Relaxed structures from a DFT study of interstitial Zn at the Al core of the 90° Shockley partial in AlAs (F-43m)

They can include metastable forms and reference structures, such as a clean host or a free molecule. Learned potentials proposed many of the starting structures, and made any amorphous part.

The defect in the dipole's cell (Al288As288Zn), relaxed in r2SCAN:
577
Lattice="19.6482 -19.728 0.0167 22.0094 19.728 -0.0284 0 0 16.0645" pbc="T T T"
Al 22.713 -16.014 0.015
As 22.625 -13.555 0.01
Al 17.997 -12.735 0.009
Al 24.908 -12.686 0.008
As 10.983 -10.285 0.016
As 17.975 -10.27 0.008
As 24.895 -10.243 0.007
Al 20.298 -9.449 0.009
As 20.34 -6.989 0.011
As 27.229 -7.002 0.012
Al 8.602 -6.152 0.013
Al 15.715 -6.164 0.002
Al 22.662 -6.158 0.01
Al 29.537 -6.202 0.028
As 29.588 -3.758 0.034
As 8.502 -3.685 0.016
As 15.851 -3.697 0
As 22.784 -3.701 0.013
Al 3.801 -2.866 0.007
Al 18.222 -2.877 0.004
Al 25.109 -2.859 0.001
As 18.575 -0.43 0.003
As 25.43 -0.414 0.008
Al 1.086 0.419 0.009
Al 20.907 0.424 -0.003
Al 7.805 0.456 0.034
As 28.194 2.832 0.01
As 35.47 2.835 0.004
As 21.204 2.875 0.004
As 14.468 3.104 0.003
Al 23.542 3.708 0.004
Al 16.77 3.808 0.008
As 30.641 6.081 0.022
As 16.78 6.233 0.008
As 23.641 6.17 0.004
Al 32.974 6.942 -0.011
Al 12.167 7.009 -0.009
Al 19.082 7.024 0.002
Al 25.974 6.984 0.008
As 12.155 9.438 -0.007
As 19.077 9.468 0.001
As 25.999 9.452 -0.001
Al 14.462 10.233 0.022
Al 21.378 10.291 -0.006
Al 28.328 10.266 0.004
As 21.324 12.747 -0.017
As 28.293 12.738 -0.011
Al 16.72 13.493 -0.011
Al 23.629 13.568 -0.017
Al 18.881 16.83 -0.026
As 3.428 -0.416 0.075
Al 30.597 3.576 0.058
As 14.43 12.67 0.052
Al 31.899 -3.029 0.185
Al 14.217 0.703 0.153
As 32.404 -0.62 0.652
Al 11.399 0.573 1.586
As 34.717 -0.613 1.728
As 12.25 -3.609 1.877
As 16.976 -16.842 2.006
Al 19.28 -16.011 2.017
As 19.17 -13.553 2.016
As 26.06 -13.512 1.999
Al 14.466 -12.774 2.015
Al 21.477 -12.73 2.019
As 14.471 -10.286 2.013
As 21.45 -10.273 2.016
As 28.339 -10.273 2.005
Al 16.807 -9.456 2.018
Al 30.654 -9.511 2.018
Al 9.823 -9.423 2.027
Al 23.755 -9.44 2.02
As 30.643 -7.088 2.019
As 16.854 -6.982 2.023
As 23.789 -6.988 2.018
As 9.832 -6.922 2.021
Al 19.195 -6.166 2.02
Al 26.101 -6.176 2.016
Al 12.185 -6.105 1.958
As 5.024 -3.672 2.022
As 19.325 -3.703 2.028
As 26.189 -3.721 2.014
Al 35.139 -3.033 1.99
Al 21.67 -2.865 2.019
Al 28.5 -2.919 2.024
Al 14.684 -2.845 1.98
As 28.763 -0.46 1.959
As 21.97 -0.412 2.026
Al 17.52 0.424 2.021
Al 24.311 0.434 1.997
Al 39.346 0.434 1.974
As 4.217 2.875 2.001
As 17.782 2.875 2.02
As 24.68 2.881 2.02
As 10.983 2.953 1.952
Al 34.179 3.572 2
Al 20.095 3.708 2.019
Al 27.054 3.681 2.016
Al 6.466 3.777 1.985
Al 13.272 3.819 2.004
As 34.138 6.076 1.994
As 13.299 6.242 2.016
As 20.187 6.166 2.013
As 27.134 6.154 2.019
Al 29.485 6.942 2.032
Al 8.707 7.023 1.974
Al 15.619 6.998 2.019
Al 22.501 7 2.013
As 15.616 9.434 2.025
As 29.511 9.436 2.012
As 22.526 9.462 2.005
Al 17.915 10.257 2.012
Al 24.842 10.288 2.006
As 17.872 12.704 2.004
As 24.808 12.755 1.995
Al 20.159 13.547 1.995
Al 27.127 13.587 1.999
As 20.044 16.002 1.978
Al 22.324 16.847 1.98
As 22.01 19.303 1.991
Al 32.937 -6.304 2.104
Al 7.341 -2.803 2.059
As 15.192 -0.413 2.066
Al 4.618 0.43 2.06
As 31.746 2.762 2.118
As 32.89 -3.878 2.22
As 7.01 -0.346 2.184
Al 31.022 0.385 2.399
As 11.834 -0.445 3.76
Al 35.737 0.408 3.824
Al 11.17 -2.83 3.947
As 38.126 -0.422 3.902
Al 27.695 0.404 3.944
As 20.439 -16.848 4.023
Al 22.732 -16.016 4.033
As 15.673 -13.568 4.018
As 22.626 -13.562 4.026
Al 17.996 -12.741 4.022
Al 24.919 -12.73 4.027
As 10.987 -10.282 4.031
As 17.977 -10.277 4.022
As 24.884 -10.285 4.025
Al 20.299 -9.455 4.024
Al 27.188 -9.488 4.02
Al 13.312 -9.418 4.015
As 27.185 -7.055 4.025
As 20.343 -6.994 4.024
As 13.336 -6.922 4
Al 29.502 -6.332 4.028
Al 22.662 -6.161 4.025
Al 15.694 -6.129 4.025
Al 8.674 -6.03 4.034
As 29.481 -3.92 4.014
As 36.285 -3.772 4.017
As 15.792 -3.651 4.034
As 22.785 -3.704 4.025
As 8.695 -3.503 4.04
Al 3.787 -2.876 4.024
Al 18.186 -2.86 4.031
Al 25.108 -2.878 4.021
As 3.444 -0.422 4.024
As 25.382 -0.422 4.015
Al 1.123 0.427 4.003
Al 20.881 0.426 4.049
As 28.204 2.837 4.045
As 14.34 2.889 3.995
As 21.207 2.876 4.031
As 35.449 2.854 3.983
As 7.559 3.019 4.005
Al 16.652 3.7 4.022
Al 23.541 3.715 4.025
Al 37.785 3.695 3.976
Al 9.848 3.808 4.002
As 16.732 6.149 4.022
As 9.86 6.241 3.974
As 23.649 6.18 4.022
Al 32.983 6.949 4.009
Al 12.159 7.031 4.024
Al 19.041 6.977 4.02
Al 25.981 7.003 4.021
As 19.06 9.429 4.015
As 12.152 9.458 4.024
As 26.02 9.477 4.013
Al 14.471 10.21 4.04
Al 21.362 10.269 4.014
Al 28.352 10.311 4.012
As 21.319 12.726 4.003
As 28.353 12.803 4.002
Al 16.724 13.504 4.015
Al 23.621 13.556 4.002
As 23.499 16.014 3.989
Al 18.878 16.852 3.969
As 18.526 -0.411 4.077
Al 14.109 0.437 4.081
Al 30.62 3.611 4.119
As 30.643 6.102 4.065
As 14.454 12.636 4.067
Al 31.701 -3.052 4.218
Al 8.027 0.621 4.277
As 31.176 -0.633 4.725
Al 10.342 0.612 5.404
As 28.899 -0.614 5.817
As 34.839 -0.484 5.857
Al 39.29 0.418 5.927
As 16.952 -16.853 6.017
Al 19.267 -16.024 6.029
As 19.161 -13.563 6.033
As 26.061 -13.518 6.047
Al 14.507 -12.731 6.028
Al 21.472 -12.74 6.036
As 14.49 -10.256 6.02
As 21.443 -10.281 6.035
As 28.34 -10.273 6.03
Al 23.75 -9.452 6.032
Al 9.826 -9.416 6.038
Al 16.822 -9.441 6.028
As 16.867 -6.974 6.022
As 23.778 -7.001 6.036
As 9.836 -6.917 6.038
Al 19.206 -6.161 6.031
Al 26.092 -6.21 6.039
Al 12.184 -6.083 6.028
As 26.163 -3.76 6.038
As 5.002 -3.705 6.024
As 19.34 -3.702 6.028
As 12.245 -3.587 6.036
Al 28.477 -3.034 6.02
Al 21.685 -2.865 6.037
Al 35.126 -2.945 6.004
Al 7.307 -2.816 6.037
As 22.019 -0.416 6.039
Al 24.35 0.437 6.037
As 4.211 2.88 6.03
As 10.989 2.933 5.955
As 17.753 2.865 6.035
As 24.679 2.887 6.035
Al 13.27 3.75 6.01
Al 20.074 3.699 6.034
Al 27.038 3.698 6.031
Al 34.27 3.685 6.028
Al 6.475 3.766 6.04
As 13.293 6.191 6.016
As 20.177 6.159 6.031
As 27.131 6.167 6.032
As 34.194 6.157 6.014
Al 8.711 7.018 5.999
Al 15.605 6.972 6.032
Al 22.493 6.991 6.03
Al 29.474 6.981 6.048
As 15.618 9.407 6.039
As 22.519 9.453 6.023
As 29.507 9.464 6.026
Al 17.915 10.241 6.022
Al 24.837 10.275 6.022
As 17.88 12.687 6.011
As 24.798 12.738 6.011
Al 20.159 13.554 6.006
Al 27.115 13.564 6.008
As 20.039 16.015 5.982
Al 22.322 16.857 5.991
As 22 19.316 5.968
Al 30.649 -9.492 6.052
As 30.64 -7.062 6.058
Al 32.947 -6.304 6.082
As 32.913 -3.874 6.136
Al 14.661 -2.806 6.068
As 6.741 -0.412 6.101
Al 4.465 0.42 6.066
Al 17.386 0.422 6.092
As 31.941 2.828 6.127
As 14.995 -0.356 6.2
Al 32.612 0.437 6.368
As 10.207 -0.417 7.689
Al 35.951 0.382 7.846
Al 10.825 -2.802 7.943
As 20.424 -16.851 8.042
Al 22.717 -16.016 8.047
As 15.675 -13.562 8.039
As 22.629 -13.557 8.046
Al 17.997 -12.735 8.043
Al 24.916 -12.692 8.041
As 10.989 -10.269 8.05
As 17.977 -10.268 8.04
As 24.898 -10.247 8.043
Al 27.211 -9.453 8.043
Al 13.322 -9.438 8.034
Al 20.3 -9.447 8.043
As 13.368 -6.958 8.014
As 20.345 -6.984 8.043
Al 15.719 -6.154 8.036
Al 22.669 -6.154 8.047
Al 8.604 -6.14 8.049
As 36.283 -3.799 7.993
As 15.855 -3.693 8.031
As 22.806 -3.692 8.046
Al 3.8 -2.868 8.039
Al 18.223 -2.871 8.044
As 18.596 -0.429 8.036
As 25.568 -0.417 7.976
As 38.265 -0.436 7.964
Al 1.077 0.418 8.043
Al 20.927 0.422 8.045
Al 27.962 0.412 7.983
As 35.465 2.824 8.019
As 7.626 2.883 8.017
As 21.207 2.875 8.042
As 28.247 2.86 8.012
As 14.411 3.013 8.03
Al 23.543 3.708 8.047
Al 37.782 3.697 8.011
Al 9.875 3.777 7.961
Al 16.7 3.765 8.042
As 30.649 6.126 8.046
As 9.857 6.212 7.999
As 16.76 6.201 8.044
As 23.642 6.17 8.04
Al 12.159 7.003 8.022
Al 19.059 7.01 8.039
Al 25.976 6.981 8.046
Al 32.988 6.963 8.028
As 12.151 9.435 8.035
As 26.001 9.448 8.034
As 19.068 9.458 8.037
Al 14.466 10.203 8.044
Al 21.369 10.287 8.029
Al 28.327 10.27 8.04
As 21.32 12.744 8.02
As 28.295 12.74 8.024
Al 16.722 13.486 8.011
Al 23.625 13.567 8.018
As 23.504 16.026 8.005
Al 18.88 16.83 7.992
As 27.233 -7.003 8.05
Al 29.543 -6.204 8.065
As 8.51 -3.678 8.05
As 29.603 -3.747 8.061
Al 25.14 -2.862 8.051
As 3.419 -0.419 8.095
Al 7.919 0.412 8.061
Al 30.64 3.641 8.092
As 14.445 12.631 8.062
Al 31.93 -3.029 8.195
Al 13.984 0.617 8.287
As 32.481 -0.623 8.582
Al 11.655 0.593 9.378
As 34.778 -0.626 9.726
As 12.256 -3.578 9.894
As 10.99 2.918 9.947
As 16.961 -16.85 10.042
Al 19.267 -16.016 10.049
As 19.166 -13.556 10.049
As 26.065 -13.519 10.036
Al 14.468 -12.773 10.05
Al 21.474 -12.729 10.05
As 14.476 -10.284 10.046
As 21.453 -10.27 10.049
Al 12.188 -6.073 9.988
Al 35.137 -3.052 10.013
Al 14.705 -2.825 10.019
As 22.074 -0.411 10.039
Al 24.451 0.415 10.03
Al 39.29 0.42 10.011
As 4.22 2.875 10.037
As 17.78 2.872 10.045
As 24.713 2.873 10.041
Al 34.171 3.565 10.032
Al 6.475 3.767 9.991
Al 13.248 3.816 10.008
As 27.15 6.139 10.046
As 34.147 6.074 10.024
As 13.302 6.241 10.043
As 20.185 6.168 10.045
Al 8.718 7.004 10.013
Al 15.615 7 10.049
Al 22.499 7 10.047
As 29.516 9.442 10.046
As 22.523 9.462 10.039
Al 17.909 10.264 10.044
Al 24.841 10.286 10.039
As 17.861 12.713 10.039
As 24.805 12.752 10.029
Al 20.149 13.554 10.027
Al 27.123 13.583 10.033
As 20.027 16.009 10.012
Al 22.308 16.851 10.01
As 21.972 19.304 10.013
As 28.34 -10.286 10.051
Al 16.81 -9.453 10.051
Al 30.643 -9.496 10.055
Al 9.828 -9.414 10.064
Al 23.76 -9.433 10.053
As 30.631 -7.07 10.07
As 16.861 -6.979 10.055
As 23.801 -6.979 10.053
As 9.84 -6.912 10.054
Al 32.946 -6.35 10.101
Al 19.203 -6.161 10.054
Al 26.115 -6.159 10.057
As 5.019 -3.677 10.056
As 19.347 -3.697 10.058
As 26.229 -3.704 10.06
Al 21.699 -2.857 10.057
Al 28.551 -2.896 10.085
Al 7.34 -2.814 10.087
As 15.28 -0.427 10.086
As 28.862 -0.444 10.054
Al 4.6 0.426 10.076
Al 17.56 0.415 10.065
As 31.751 2.8 10.119
Al 20.089 3.711 10.05
Al 27.086 3.66 10.061
Al 29.494 6.949 10.074
As 15.614 9.434 10.061
As 32.915 -3.953 10.185
As 6.982 -0.362 10.177
Al 31.152 0.391 10.337
As 11.814 -0.403 11.719
Al 35.61 0.339 11.914
Al 9.86 3.752 11.937
Al 13.312 -9.417 12.045
As 13.338 -6.917 12.026
Al 11.186 -2.787 11.961
As 3.421 -0.424 12.043
As 38.078 -0.419 11.955
Al 1.096 0.423 12.027
Al 14.119 0.415 12.043
As 35.412 2.811 12.021
As 14.341 2.88 12.001
As 21.227 2.877 12.048
As 7.555 3.025 12.045
Al 16.652 3.703 12.04
Al 23.564 3.707 12.05
Al 37.747 3.665 12.013
As 9.876 6.194 12.024
As 23.659 6.174 12.047
Al 32.987 6.938 12.044
Al 12.162 7.035 12.039
Al 25.992 6.995 12.048
As 19.056 9.436 12.047
As 26.025 9.472 12.042
Al 21.359 10.273 12.045
Al 28.356 10.309 12.047
As 21.31 12.731 12.035
As 28.357 12.803 12.035
Al 23.614 13.557 12.032
As 23.487 16.015 12.02
Al 18.858 16.868 12.007
As 20.432 -16.848 12.054
Al 22.725 -16.011 12.059
As 15.662 -13.589 12.052
As 22.628 -13.555 12.058
Al 17.985 -12.751 12.055
Al 24.92 -12.716 12.051
As 10.991 -10.287 12.063
As 17.976 -10.283 12.055
As 24.896 -10.267 12.057
Al 20.299 -9.453 12.057
Al 27.201 -9.456 12.055
As 20.352 -6.991 12.057
As 27.217 -7.014 12.064
Al 22.673 -6.151 12.061
Al 29.522 -6.217 12.076
Al 15.699 -6.135 12.059
Al 8.678 -6.025 12.063
As 29.559 -3.788 12.101
As 36.264 -3.76 12.065
As 15.808 -3.661 12.065
As 22.817 -3.694 12.061
As 8.704 -3.495 12.069
Al 3.775 -2.878 12.051
Al 18.201 -2.859 12.058
Al 25.15 -2.857 12.079
As 32.277 -0.624 12.14
As 18.611 -0.417 12.09
As 25.51 -0.414 12.069
Al 20.953 0.423 12.057
As 28.224 2.829 12.089
As 30.651 6.093 12.098
As 16.733 6.155 12.053
Al 19.041 6.983 12.05
As 12.148 9.461 12.054
Al 14.467 10.222 12.075
As 14.44 12.646 12.105
Al 16.708 13.519 12.051
Al 31.838 -2.963 12.16
Al 27.896 0.356 12.184
Al 30.623 3.594 12.156
Al 7.881 0.617 12.266
Al 10.223 0.565 13.269
As 14.484 -10.27 14.048
Al 39.273 0.408 13.96
As 11.023 2.934 14.011
Al 13.336 3.797 14.009
As 13.304 6.223 14.042
Al 8.712 7.015 14.024
As 22.522 9.453 14.05
Al 24.84 10.274 14.048
As 17.872 12.699 14.046
As 24.797 12.737 14.038
Al 20.152 13.562 14.039
Al 27.114 13.56 14.036
As 20.028 16.02 14.016
Al 22.312 16.86 14.025
As 21.994 19.318 14.007
As 16.941 -16.859 14.05
Al 19.255 -16.027 14.059
As 19.159 -13.564 14.064
As 26.057 -13.504 14.076
Al 14.489 -12.751 14.058
Al 21.469 -12.735 14.066
As 21.448 -10.275 14.066
As 28.345 -10.273 14.059
Al 16.817 -9.452 14.06
Al 30.649 -9.474 14.077
Al 9.827 -9.422 14.068
Al 23.755 -9.435 14.062
As 16.866 -6.984 14.055
As 23.798 -6.982 14.069
As 30.642 -7.043 14.086
As 9.839 -6.919 14.067
Al 32.942 -6.261 14.124
Al 19.205 -6.166 14.061
Al 26.113 -6.158 14.072
Al 12.188 -6.086 14.054
As 4.994 -3.708 14.052
As 19.343 -3.706 14.057
As 26.234 -3.711 14.086
As 12.253 -3.581 14.053
Al 21.689 -2.866 14.061
Al 35.122 -2.907 14.069
Al 7.301 -2.835 14.055
Al 14.678 -2.821 14.094
Al 28.533 -2.808 14.095
As 29.126 -0.456 14.12
As 34.861 -0.458 14.062
As 6.7 -0.426 14.133
As 15.079 -0.366 14.15
As 22.03 -0.419 14.067
Al 4.426 0.421 14.09
Al 17.463 0.433 14.078
Al 24.363 0.424 14.055
As 4.205 2.883 14.058
As 17.77 2.88 14.053
As 24.688 2.88 14.065
Al 34.228 3.628 14.065
Al 20.094 3.704 14.051
Al 27.051 3.695 14.073
Al 6.459 3.787 14.069
As 34.179 6.117 14.05
As 20.186 6.164 14.056
As 27.134 6.166 14.064
Al 15.621 6.998 14.061
Al 22.503 6.992 14.053
Al 29.481 6.964 14.084
As 15.615 9.432 14.079
As 29.511 9.453 14.06
Al 17.916 10.255 14.054
As 32.904 -3.836 14.177
As 31.898 2.757 14.166
Al 32.433 0.311 14.323
Zn 12.01 0.938 15.202
As 10.084 -0.497 15.763
Al 27.794 0.368 15.942
As 13.364 -6.968 16.041
As 36.281 -3.797 16.044
Al 10.844 -2.89 15.985
As 38.298 -0.436 16.032
Al 35.999 0.404 15.972
As 7.614 2.913 16.049
Al 37.782 3.706 16.044
Al 9.864 3.792 16.025
As 9.862 6.219 16.029
As 23.507 16.027 16.032
As 20.423 -16.851 16.069
As 15.675 -13.557 16.071
Al 13.317 -9.451 16.061
Al 27.207 -9.447 16.065
